DFT results

RPBE+D3 predicts that In2AlGaO6 (space group R3) has an energy relative to the composition-weighted average of InAlO3 and InGaO3 in their R32 forms of -1.347 meV atom⁻¹.